compound  case  theory  remark  energy of the initial configuration referenced to the lone neutral dangling bond, a free H2 molecule and a hole at the GaAs VBM [eV]
As_2O≡Ga• centre near the interface of Al2O3 on Ga-terminated GaAs(001)  0.8 Å into the GaAs from interface 1, the upper cation-terminated (001) face of GaAs against Al2O3, total charge +1, reaction: Ga-H + H in a bond of the channel → bare Ga + H2  HSE06 hybrid DFT  one path at one site in one model; the bonds that change differ from those named; the reactants have a lower arrangement; not checked against measurements  -0.61